DFT results

Pt8MgCa3 (space group R3m) was studied in r2SCAN meta-GGA, where its mean Bader atomic volume of calcium equals 12.6 Å^3, its mean Bader atomic volume of magnesium equals 6.9 Å^3 and its mean Bader atomic volume of platinum equals 21.8 Å^3.